Simulation summary

Mo at the C position in 4H-SiC (4H, neutral Mo_C(h), relaxed off-center, Mo_i–V_C-like) was studied in r2SCAN, where its Mo–Si distance (4th nearest Si among the neighbors of Mo and of its original site) equals 2.67 angstrom and its radial force constant for the 4th shortest Mo–Si contact (counting Si atoms neighbouring Mo or its unrelaxed site) equals 1.0 eV/Å².
A substitutional Mo dopant in Si-I (charge state 0, 2 unpaired spins) was studied in HSE06 (remark: from a small supercell, whose images affect the defect strongly), where its d_Mo–Si (4 nearest Si) equals 2.44 angstrom and its Mo–Si bond-stretching force constant (4 nearest Si neighbours) equals 9.3 eV/Å².